According to PBEsol+D3(BJ), the Cd_Ge defect in α-cristobalite germanium(IV) oxide (12.5% Cd substitution) has a total spin magnetic moment of the cell of 2 μ_B and a maximum local spin moment of 0.260 μ_B.